Hf2MnCo3 in R-3m, no. 166, under biaxial strain of -1.5% in the (0001) plane by PBEsol+DMFT => calculated band gap 0.00 eV
C5FeSe5 in C2/c, no. 15, under biaxial strain of +2% in the (100) plane by HSE => calculated band gap 2.22 eV
CH3N3O2Se in P-1, no. 2, under biaxial strain of -0.8% in the (010) plane by r²SCAN => calculated band gap 4.05 eV
Ca2MnSbO6 in C2/m, no. 12 by r²SCAN (remark: not the ground state) => calculated band gap 0.74 eV
Ba6Au3Sb2As in C2/c, no. 15 by GGA-PBEsol => calculated band gap 0.52 eV
Ti3Nb3Pb2 in R32 by MS0 => calculated band gap 0.00 eV
NiAs-type magnesium sulfide in P63/mmc, no. 194 by MS1 => calculated band gap 4.16 eV
SrNiO3 in P63mc, -2.25% biaxial strain in the (11-20) plane by SCAN0 => calculated band gap 4.09 eV
URh2Si2 in Fmmm, no. 69, under biaxial strain of +1.5% in the (110) plane by HSE => calculated band gap 0.00 eV
In2Se in P-3m1 by GGA-PBEsol => calculated band gap 0.00 eV
lanthanum gadolinium oxide in P2/c, no. 13 by HISS => calculated band gap 5.97 eV
CuSF in C2/m, no. 12 by HSE12s => calculated band gap 0.00 eV
MnTaSe3 in P21/m, no. 11, under 4 GPa by HSE => calculated band gap 0.00 eV
Pt2AuCu2Pd3 in C2/m, no. 12 by N12 => calculated band gap 0.00 eV
Ni4TiSi3 in Cmm2, no. 35 by WC => calculated band gap 0.00 eV
CdMnS2 in Cm, no. 8, under biaxial strain of +1% in the (100) plane by HSE => calculated band gap 2.70 eV [measured: unstrained Mn0.5Cd0.5S (alloy): optical gap 2.24 eV (powder, direct-gap plot, (αhν)^2, diffuse reflectance Tauc plot)]
MgGe3S2Se2 in R-3m, no. 166 by B1WC => calculated band gap 0.92 eV
CFN in Pmmn, no. 59 by DD-r2SCANH => calculated band gap 10.79 eV
ZrGa12 in Fm-3m, no. 225 by TM => calculated band gap 0.00 eV
SnZr2Se3Te2S in Cm, no. 8 by HSE06+D3(BJ) => calculated band gap 0.00 eV
VSTe in I212121, no. 24, fixed SnSTe cell by r²SCAN => calculated band gap 0.00 eV
ZnAl2Te4 in P-42m by HSE => calculated band gap 2.35 eV
silica in P6222, no. 180 by HSE06@PBE => calculated band gap 7.53 eV [measured: SiO2 (amorphous): band gap 8.9 eV (approximate)]
TaHf7N4 in P3m1, no. 156, fixed TaNb7N4 cell by r²SCAN => calculated band gap 0.00 eV
TlSeS in P21/c, no. 14, under 3 GPa by HLE17 => calculated band gap 0.43 eV
LiAgAlInS4 in I-4, no. 82 by DD-r2SCANH => calculated band gap 3.66 eV
Hf2Mn in C2/m by HSE12s => calculated band gap 0.00 eV
ZrV2N in Cmmm, no. 65 by HSE03 => calculated band gap 0.00 eV
Mg2CdY3Cu3 in Amm2, -2.25% biaxial strain in the (001) plane by HSE => calculated band gap 0.00 eV
Sr3Sc2O6 in I4/mmm, no. 139, +4.5% shear, axes [100] and [001] by r2SCAN+rVV10 => calculated band gap 2.94 eV
Ni4In3Sn2Sb in P3m1, no. 156 by GGA-PBEsol => calculated band gap 0.00 eV
Ag2CuAsSe4 in Ama2, no. 40 by sX-LDA => calculated band gap 0.00 eV